triclinic H2VSeO5 (P-1), antimony at the selenium position, 1 in 4 by HSE06+D3(BJ) → theoretical HOMO-LUMO gap 1.440 eV, total spin moment per cell 3 μB, maximum site-projected spin moment 1.064 μB
Na5NpO6 (C2/m), neutral Np-on-Na antisite (site 2 of 3), 36-atom cell by PBE0-1/3 → theoretical HOMO-LUMO gap 3.103 eV, total spin moment per cell 6 μB, maximum site-projected spin moment 2.470 μB
cubic CsB3H3 (Fm-3m), silicon at the boron position, 1 in 24 by HSE06 (remark: doubtful: the cell's symmetry or starting geometry may have kept it from a lower structure) → theoretical HOMO-LUMO gap 0.347 eV
tetragonal TaFe2Al (P4/mmm) by HSE06 → theoretical HOMO-LUMO gap 0.020 eV
trigonal ordered Ga0.5Al0.5As (P3m1), neutral gallium vacancy (site 1 of 3), 48-atom cell by LDA → theoretical HOMO-LUMO gap 0.000 eV
6H-SiC, copper at the silicon position (site 1 of 3), 1 in 24 by DD-RSH-CAM → theoretical HOMO-LUMO gap 0.000 eV
monoclinic SnPt3Se8 (C2/m) by optB88-vdW → theoretical HOMO-LUMO gap 0.000 eV
TaNb5AsP5 (P1), neutral As-on-Ta antisite, 48-atom cell by HSE06 → theoretical HOMO-LUMO gap 0.000 eV
monoclinic CaTiP2O8 (C2/m), neutral phosphorus vacancy, 36-atom cell by PBEsol → theoretical HOMO-LUMO gap 0.939 eV
3R β-CuCNS, vanadium at the copper position, 6.25% V by HSE06 → theoretical HOMO-LUMO gap 1.698 eV, total spin moment per cell 4 μB, maximum site-projected spin moment 2.889 μB
chalcopyrite CdSiAs2 (I-42d), niobium at the silicon position, 1 in 8 by HSE06 → theoretical HOMO-LUMO gap 0.840 eV
B1 PbSe, silicon at the lead position, 6.25% Si by LDA → theoretical HOMO-LUMO gap 0.043 eV